DFT results

C1 Mo2 [Pbcn], vacancy-mediated migration of Pt, replacing molybdenum, paired with a molybdenum vacancy, axes a < c < b, rich limits from the pure elements or spontaneous vacancy formation, competing compounds not considered
functional: PBEsol on r2SCAN geometries
remark: the same calculation in r2SCAN missed its lab check; diffusion in real samples may be far faster
diffusion activation energy at the equilibrium vacancy concentration under Mo-rich conditions: 5.32 eV
diffusion activation energy at the equilibrium vacancy concentration under C-rich conditions: 5.02 eV

monoclinic HfO$_2$ [P2$_1$/c], W$_\text{Hf}$–H$_\text{i}$, charge 0, spin 1/2, about C1 symmetry, nucleus: Hf with 7 O at 2.04 to 2.25 Å, 3.31 Å from the atom with the most spin
functional: PBEsol on HSE06 geometries
atomic spin population (Voronoi partitioning): 0.002 electrons

Ga1 P1, Sn$_\text{P}$ defect, charge 0, spin 1/2, about C1 symmetry, nucleus: P with 4 Ga at 2.33 to 2.37 Å, 3.97 Å from the atom with the most spin
functional: r2SCAN on HSE06 geometries
atomic spin population (Voronoi partitioning): 0.033 electrons

(0001)-oriented β-Si$_3$N$_4$ covered by NH$_2$ and NH species at respective areal densities of 6.0 and 6.0 per nm², etch step (*N)2(*NH)Si(OH) + H2O(g) + NH3(g) → (*N)2Si(OH)2···*NH2 + NH3(g) (H2O adding across the Si-N back bond (to *NH), with NH3 as the proton's relay), 1.50 nm² surface cell
functional: rev-vdW-DF2//r2SCAN+rVV10
remark: r2SCAN+rVV10 missed its lab check on barriers; a higher saddle may lie on the way; a lower path may exist; the saddle covers only a later part of the step; the saddle covers only part of the step
energy barrier for the back reaction from the adsorbed product complex: 0.95 eV